Computed values

[r²SCAN] zinc-blende InAs (F-43m), Sn on As's site, charge +1, 2 unpaired electrons (remark: rough, as its electronic state depends on the k-points): displacement of Sn from the lattice site = 0.02 Å